Computed values

* ordered Hf0.5Zr0.5O2 [No. 7], titanium at the hafnium position (TiHf), polar orthorhombic phase, Hf and Zr in alternate (001) planes, charge -2, spin 1, about C1 symmetry, nucleus: O with 2 Zr at 2.11 to 2.18 Å, 1 Hf at 2.18 Å and 1 Ti at 2.19 Å, 2.19 Å from the atom with the most spin: HSE06 hybrid DFT p-orbital spin population in the atom's PAW sphere 0.001 electrons
* α-cristobalite SiO2(101) with 4.9 single silanols per nm², reaction O-Hf(C5H5)(NMe2)2* + MeOH → O-Hf(C5H5)(NMe2)(OMe)* + HNMe2 (co-reactant's ligand exchange; following O-H* + HfCp(NMe2)3 → O-Hf(C5H5)(NMe2)2* + HNMe2; the grafted Hf is bonded to one O of the surface), 1.63 nm² cell: r2SCAN+rVV10 (remark: the saddle covers only part of the step) lower bound on ν_imag at the transition state 550 cm⁻¹
* 4H-SiC [P63mc], Ag on C's site, on the 2b site with 4 Si neighbours at a mean 1.88 Å: HSE06 hybrid DFT (remark: less sure for a partly filled d or f shell; a lower state may be missing; the host's gap may be too narrow) E(2+/+) - E_VBM 1.63 eV, E_CBM - E(2+/+) 1.51 eV, E(+/0) - E_VBM 2.31 eV, E_CBM - E(+/0) 0.83 eV, E(0/-) - E_VBM 2.73 eV, E_CBM - E(0/-) 0.41 eV
* initially bare MgO(100), after adsorbing 5.7 HF per nm², 1.41 nm² cell: r2SCAN+rVV10 (remark: a rebuilt layer, which a real surface needn't reach; from a provisional projection) ICOHP_avg,before of retained Mg–O back bonds for surface Mg that ends up bonded to 1 added F -1.40 eV, ⟨ICOHP⟩ of intact Mg–O backbonds, after modification, surface Mg with 1 added F -1.42 eV
* pristine W(110), reaction Ru(EtCp)2 → Ru(EtCp)* + EtCp* (Ru(EtCp)2 = bis(ethylcyclopentadienyl)ruthenium) at a full inhibitor layer of butanal (bound by butanal → C4H7O* + ½ H2; 4.0 per nm²), 1.48 nm² cell, gas at 10 Pa: transition-state theory on rev-vdW-DF2//r2SCAN+rVV10 (remark: not checked against measurements; from a constrained structure, not a true saddle; the inhibitors move aside, over an unknown barrier; with estimated vibrations) log10 of the rate constant from the adsorbed state in s⁻¹ at 250 °C -40.6
* T-phase (P4mm) BaTiO3 (001) layer between two grounded Au (001) contacts, 16 cation planes thick, ending in TiO2 below and BaO above, fcc Au strained to fit the film, abrupt single-domain model, polarized toward the top interface, reached by spontaneous reversal from the opposite polarity, planes counted from the interface that the polarization points away from: r2SCAN+rVV10 (remark: not checked against measurements) N(E_F) in cation plane 7 2.9e-05 per eV per cation, N(E_F) in cation plane 8 2.2e-07 per eV per cation, N(E_F) in cation plane 9 7.7e-06 per eV per cation, N(E_F) in cation plane 10 1.7e-07 per eV per cation, N(E_F) in cation plane 11 5.5e-05 per eV per cation, N(E_F) in cation plane 12 3.8e-06 per eV per cation
* gaseous tetraethoxygermane (Ge(OEt)4), C atom (bonded to 3 H and C; one of 4 alike), isolated molecule: r2SCAN+rVV10 bond length d(C-H) 1.09 angstrom, bond length d(C-C) 1.51 angstrom
* Si [No. 227], under a constant hydrostatic pressure of 8 GPa, in tension along [111], other stresses relaxed, stress and strain counted from the hydrostatic state: r2SCAN meta-GGA d(Si–Si) (most elongated Si–Si bond, tensile strain ε = 12.5%) 2.498 angstrom, d(Si–Si) (most elongated Si–Si bond, tensile strain ε = 15%) 2.551 angstrom, d(Si–Si) (most elongated Si–Si bond, tensile strain ε = 17.5%) 2.609 angstrom, d(Si–Si) (most elongated Si–Si bond, tensile strain ε = 20%) 2.670 angstrom, d(Si–Si) (most elongated Si–Si bond, tensile strain ε = 22.5%) 2.732 angstrom, d(Si–Si) (most elongated Si–Si bond, tensile strain ε = 25%) 2.797 angstrom